DFT results

Ga(BH4)Cl2 (P2_1/m)
functional: r2SCAN+D4
calculated density: 1.96 g cm⁻³
energy relative to competing phases: 51 meV per atom

Rb2CrF4 (I4/mmm)
functional: r2SCAN+U
calculated density: 4.13 g cm⁻³
energy relative to competing phases: 95 meV per atom